Crystal	Symmetry	Case	expt.	Method	Result
ZnAg3	P6_3/mmc	Cu_Zn defect, 25% Cu	-	LDA (VWN)	density of states within about 0.4 eV of the Fermi level 0.293 states/eV per atom
SiC	Cm	(010) surface, 8.4 Å film	SiC (phase not stated): mean surface energy 2.8 J/m² (ceramic)	MACE-MPA-0 (machine-learned potential)	surface energy 1.14 J/m2
Ta5NbN3	Cm	S_N defect (site 2 of 2), 1 in 9	-	SevenNet-l3i5 (machine-learned potential)	substitution energy 1.73 eV
1T-SnSe2	-	atomically thin sheet, 2 layers	-	PBE+D3(BJ)	electron effective mass 0.31 m_e